DFT results

ZnCdHg3S2Te3 (Pm, monoclinic), +1% isotropic strain within the (001) plane
functional: SOGGA
energy relative to the unstrained structure: 1.362 meV atom⁻¹
mean biaxial stress (tension positive): 0.814 GPa

LaPtSi2 (Cmcm, orthorhombic)
functional: HSE12s
electronic density of states near the Fermi level (within about 0.2 eV): 0.345 states/eV per atom

Bi3Se3O2 (I4/mmm, tetragonal), under 6 GPa pressure
functional: rev-vdW-DF2
atomic volume: 21.2 A^3/atom

Ir3Ni2GeSi4 (Amm2, orthorhombic)
functional: rMS-RPBEl
electronic density of states near the Fermi level (within about 0.2 eV): 0.443 states/eV per atom